PET-OMAD-S (machine-learned potential) run on PbNb2O6 (R3), -0.5% isotropic strain within the (0001) plane (remark: doubtful) finished: strain energy = 0.427 meV atom⁻¹, average in-plane stress (tensile positive) = -1.055 GPa
PET-OMat-S (machine-learned potential) run on Co3NiSi8 (Pm-3m), +1% [110] uniaxial strain finished: strain energy = 0.690 meV atom⁻¹, axial stress under uniaxial loading (tensile positive) = 1.708 GPa
GFN1-xTB (tight binding) run on Ga3Al2P4As (Cm), +1% [001] uniaxial strain finished: strain energy = 0.792 meV atom⁻¹, axial stress under uniaxial loading (tensile positive) = 1.145 GPa
DFT (LDA) run on SnGe3SSe3 (Pm), uniaxial [010] strain of +3.6%, laterally clamped finished: strain energy = 7.672 meV atom⁻¹, axial stress under uniaxial loading (tensile positive) = 3.145 GPa
MACE-MPA-0 (machine-learned potential) run on MgCd2O3 (P-3m1), -2% isotropic strain within the (0001) plane finished: strain energy = 7.076 meV atom⁻¹, average in-plane stress (tensile positive) = -4.707 GPa
PET-MAD-S 1.6 (machine-learned potential) run on MgNi2P (Pnma), -0.5% [001] uniaxial strain finished: strain energy = 0.114 meV atom⁻¹, axial stress under uniaxial loading (tensile positive) = -0.572 GPa
MACE-MPA-0 (machine-learned potential) run on Zr4Al3C6 (P63/mmc), +1.2% shear deformation between [0001] and [11-20] finished: strain energy = 0.830 meV atom⁻¹, shear stress = 1.784 GPa
PET-OMat-S (machine-learned potential) run on InGaO3 (R-3), +0.5% [1-100] uniaxial strain finished: strain energy = 0.182 meV atom⁻¹, axial stress under uniaxial loading (tensile positive) = 1.012 GPa